Computed values

* Ca4ScTe8Y3 (R-3m, no. 166), neutral antisite calcium on the tellurium sublattice (next to 3 Ca, 1 Sc and 2 Y), calculated in a cell of 32 atoms: r2SCAN density of states N(E) averaged over approximately EF ± 0.4 eV 0.492 states/eV per atom
* HfO4W (I41md, no. 109): r2SCAN+rVV10 density of states N(E) averaged over approximately EF ± 0.4 eV 0.353 states/eV per atom
* Al4CoTi, slab cut parallel to the (010) plane, approximately 10 Å thick, indexed in the ordered unit cell, with Pt on the outermost Al sites: PBEsol density of states N(E) averaged over approximately EF ± 0.2 eV 0.729 states/eV per atom
* ordered Zr0.375Ti0.625N (F222, no. 22): PBEsol density of states N(E) averaged over approximately EF ± 0.4 eV 0.413 states/eV per atom
* Al2As5BGa2 (R3m, no. 160), (11-20) surface plane, thickness t = 3.9 Å: r2SCAN ionization potential 5.6 eV
* AgPt2Se3 (P-3m1, no. 164), neutral antisite silver on the platinum sublattice (6-fold site), 36-atom simulation cell, with respect to the elemental phases: AM05 (remark: doubtful: it includes the strain energy of another functional's geometry) defect formation energy 0.7 eV
* weberite-type Ag2F7InMg, aluminum at the indium position, 1-in-4 replacement: LDA computed largest gap near EF 1.011 eV, computed E_LUMO − E_HOMO 1.011 eV
* Ba2MgO6Se (Fm-3m, no. 225), (110) surface plane, thickness t = 8.4 Å: SevenNet-l3i5 (machine-learned potential) E_surf 1.0 J/m2
* ordered Hf1.5Zr1.5Ir2Cu (C2/m, no. 12): r2SCAN D_calc 13.59 g/cc, average nearest-neighbor distance 2.814 angstrom, a-axis length 9.139 angstrom, b lattice parameter 6.632 angstrom, unit-cell parameter c 7.247 angstrom, conventional-cell β 108.5 °
* ordered GdPd2Si1.5Ge0.5 (Amm2, no. 38): SevenNet-0 (machine-learned potential) arithmetic mean of the Voigt and Reuss shear moduli 34.58 GPa, Hill Young's modulus EH 94.76 GPa, highest zone-center phonon frequency of the computed cell 403.2 1/cm, mixing energy relative to GdPd2Si2 and GdPd2Ge2 in the I4/mmm structure -10.23 meV/atom, VRH Poisson's ratio 0.370, longitudinal acoustic velocity (polycrystalline average) 4.482 km/s
* AgZnZr4 (P4/mmm, no. 123), (101) surface plane, thickness t = 9.4 Å: r2SCAN workfunction 3.2 eV
* Sr3La3ScSe8 (R-3m), neutral Sr vacancy, 30-atom cell: r2SCAN mean outward NN displacement Δr around the defect 0.070 angstrom, largest displacement of a host atom 0.124 angstrom
* HfTe (P-6m2, no. 187), (11-20) surface plane, thickness t = 5.5 Å: HSEsol computed electronic band gap 0.0 eV
* InNZr2 (Cmcm, no. 63), (001) surface plane, thickness t = 4.6 Å: PBEsol computed electronic band gap 0.0 eV
* In5NP2Sb2 (R3m), (11-20) surface, 4.2 Å film: rev-vdW-DF2 electron affinity χ 3.9 eV
* Cu3Au-type CrPt3, iridium at the chromium position, 1-in-8 replacement: PBEsol+DMFT max. long-lived d moment (PM state) 3.629 Bohr magnetons, largest equal-time local magnetic moment of any d shell 3.845 Bohr magnetons
* Te4W3, slab cut parallel to the (10-11) plane, approx. thickness 14 Å, S instead of the outermost Te: rev-vdW-DF2 workfunction 5.0 eV
* In8As2PSb5 (Cm): HSE06 (remark: doubtful: it includes the strain energy of another functional's geometry) mixing energy relative to In8P3Sb5 and In8As3Sb5 in the Cm structure 0.510 meV/atom
* CoGa5Ir6 (Immm, no. 71), (001) surface plane, thickness t = 12.7 Å: LDA density of states N(E) averaged over approximately EF ± 0.2 eV 0.819 states/eV per atom, spin polarisation in the vicinity of the Fermi level -29.63 %, max. atomic spin moment ms 1.377 Bohr magnetons
* Ge2Rh2U (P4/nmm, no. 129), (100) surface plane, thickness t = 8.3 Å: r2SCAN (remark: not the ground state) density of states N(E) averaged over approximately EF ± 0.2 eV 0.733 states/eV per atom, spin polarisation in the vicinity of the Fermi level 33.66 %, max. atomic spin moment ms 2.271 Bohr magnetons
* PtSe2Br2 (C2/m), sheet, 2 layers: LDA electron affinity χ 5.4 eV
* CoPt4Cu3 (P1): PBEsol volume 13 Å³/atom
* ordered Ta0.75Nb0.25W2 (P3m1, no. 156), neutral vacancy on the tungsten sublattice (site 2 of 8), calculated in a cell of 36 atoms: GAM density of states N(E) averaged over approximately EF ± 0.4 eV 0.667 states/eV per atom
* Ca2O3Sr (P-3m1, no. 164): PBEsol lowest ω_opt(Γ) (< 0 if imaginary) 118.5 1/cm, ⟨ε∞⟩ 3.886, n_avg (long-wavelength limit, mean over directions) 1.971, optical birefringence (extraordinary minus ordinary) 0.002
* As4BGa2In (Cm, no. 8), (010) surface plane, thickness t = 7.8 Å: HSE06 electron affinity χ 3.9 eV
* Br4Cl2Rb2Te (I4/m, no. 87): rev-vdW-DF2 conduction-band effective mass 0.44 m_e
* C2SiTaTi2 (P-3m1, no. 164), neutral antisite silicon on the carbon sublattice (next to 3 Ta and 3 Ti), 48-atom simulation cell, with respect to the elemental phases: MS0 (remark: doubtful: it includes the strain energy of another functional's geometry) defect formation energy 4.1 eV
* Ag5Al9Ca6Pd (P-1, no. 2), middle dopant–dopant configuration: HSE06 density of states N(E) averaged over approximately EF ± 0.4 eV 0.364 states/eV per atom
* orthorhombic palladium disulfide, ultrathin sheet, 2L: r2SCAN+rVV10 energy of cleavage 0.4 J/m2
* IrY3 (Pnma, no. 62), (100) surface plane, thickness t = 7.2 Å: TM (remark: doubtful: it includes the strain energy of another functional's geometry) E_surf 1.5 J/m2
* Ga2In5Sb7 (F222, no. 22), cadmium at the indium position (site 2 of 3), 20% Cd substitution: r2SCAN density of states N(E) averaged over approximately EF ± 0.4 eV 0.383 states/eV per atom
* GaSiTi6 (P-6m2, no. 187): HSE12s+SOC density of states N(E) averaged over approximately EF ± 0.4 eV 0.574 states/eV per atom